DFT results

r2SCAN+rVV10 predicts that NaBO2 [P21/c] has a bulk modulus of 68 GPa.

DFT (PBE) predicts that CaNd2S2F4 [I4/mmm] has a bulk modulus of 92 GPa.

r2SCAN meta-GGA gives La₂Rh₃Ga [#166] a bulk modulus of 121 GPa.

r2SCAN meta-GGA predicts that NaSrLaH6 [P3] has a bulk modulus of 37 GPa.

r2SCAN meta-GGA predicts that CaRuP [#129] has a bulk modulus of 42 GPa.

r2SCAN meta-GGA predicts that La₃Ir₂PtGa₃ [#189] has a bulk modulus of 105 GPa.

r2SCAN meta-GGA gives NaZnBi [#186] a bulk modulus of 39 GPa.

r2SCAN meta-GGA gives Re₄Os₅Pd [#38] a bulk modulus of 392 GPa.

r2SCAN meta-GGA gives SrZn₂Sb₂ [#164] a bulk modulus of 48 GPa.

r2SCAN meta-GGA gives Ba₂TaO₃(BO₃) [#2] a bulk modulus of 88 GPa.

r2SCAN+U predicts that Mo₃O₈ [#65] has a bulk modulus of 191 GPa.

r2SCAN meta-GGA predicts that PdAlS₂ [#11] has a bulk modulus of 86 GPa.

DFT (PBE) gives cubic perovskite MgCoH₃ a bulk modulus of 121 GPa.

r2SCAN+rVV10 predicts that KAuTe [#194] has a bulk modulus of 34 GPa.

r2SCAN meta-GGA predicts that Sc₃Ni₇Si₅ [#42] has a bulk modulus of 157 GPa.

r2SCAN meta-GGA predicts that Hf₆SnBAs [#174] has a bulk modulus of 143 GPa.

r2SCAN meta-GGA gives Au₃SbS₃ [#161] a bulk modulus of 32 GPa.

DFT (PBE) gives ZrCoSn [#189] a bulk modulus of 140 GPa.

DFT (PBE) predicts that Lu₂S₃ [#70] has a bulk modulus of 51 GPa.

r2SCAN+rVV10 gives TlAuI₂ [#140] a bulk modulus of 18 GPa.

r2SCAN meta-GGA gives LiBF₄ [#20] a bulk modulus of 4 GPa.

DFT (PBE) predicts that Al₃B₅C [#189] has a bulk modulus of 166 GPa.

r2SCAN meta-GGA gives SrC₆ [#194] a bulk modulus of 143 GPa.

r2SCAN+rVV10 predicts that NaBe₂(BO₃)Cl₂ [#155] has a bulk modulus of 60 GPa.